PBEsol on HSE06 geometries gives Zn on Si's site next to Zn on Si's site in diamond cubic Si in Fd-3m (charge +1, spin 1/2, about C2h symmetry, nucleus: Si with 4 Si at 2.34 to 2.36 Å, 2.34 Å from the atom with the most spin, mean of 4 alike) (remark: probably depends on the cell's size; sensitive to the k-mesh; the isotropic part lacks core polarization) an isotropic ²⁹Si hyperfine coupling a of 1.06 MHz and an axial ²⁹Si hyperfine coupling b (A∥ = a + 2b) of -1.67 MHz.

DD-PBE0 on HSE06 geometries predicts that a complex of an aluminum substitutional on silicon and a hydrogen interstitial defect in β-silicon nitride (charge -1, spin 1/2, about Cs symmetry, nucleus: Si with 4 N at 1.73 to 1.74 Å, 2.74 Å from the atom with the most spin) (remark: this charge is never the stable one; the isotropic part lacks core polarization) has an isotropic ²⁹Si hyperfine coupling a of -2.14 MHz and an axial ²⁹Si hyperfine coupling b (A∥ = a + 2b) of -0.48 MHz.